DFT (PBEsol) predicts that diffusion of the pair of substitutional Cl and a vacancy on Si sites along the (114)[1-10] symmetric tilt grain boundary in C11b MoSi2 (remark: not checked against measurements) has a segregation energy from the same defect in bulk MoSi2 (negative if bound) of -3.19 eV.